When RhPt2Sn (space group P4/mmm, no. 123) (+2.4% uniaxial strain along [110], other dimensions held) is calculated with r²SCAN, the lowest optical phonon at the zone centre (negative if imaginary) is 90.21 cm⁻¹.

We ran SOGGA on MgPd2Ga (space group P4/mmm, no. 123) and found that its lowest optical phonon at the zone centre (negative if imaginary) is 122.8 cm⁻¹.